Computed values

Mg7Pd2Ga2 intermetallic in C2/m, no. 12 was studied in r²SCAN, where its B0 equals 49 GPa.
The (0001) surface of CaNiPd3O8 (calcium nickel palladium oxide) in R-3m, no. 166 was studied in r²SCAN, where its E_vac − E_VBM equals 3.3 eV.